First-principles data

formula, symmetry, functional, result
orthorhombic K3Ag2Cl5, Imm2, r2SCAN+rVV10, ΔE vs. competing phases 29 meV per atom
monoclinic Li2VO3, C2/m, r2SCAN+U, ΔE vs. competing phases 25 meV per atom
orthorhombic ThSi2As4, Cccm, r2SCAN meta-GGA, ΔE vs. competing phases 82 meV per atom
rhombohedral Sr2NiZrO6, R-3, r2SCAN meta-GGA, ΔE vs. competing phases 53 meV per atom
monoclinic Cd3In2Te6, Cm, r2SCAN+rVV10, ΔE vs. competing phases 24 meV per atom
rhombohedral AgMgF3, R-3, r2SCAN+rVV10, ΔE vs. competing phases 59 meV per atom
cubic MgPtTe, F-43m, r2SCAN meta-GGA, ΔE vs. competing phases 78 meV per atom; total DOS at the Fermi energy 0.13 per eV per atom
LiSi8, Pmm2, r2SCAN meta-GGA, ΔE vs. competing phases 105 meV per atom; total DOS at the Fermi energy 0.31 per eV per atom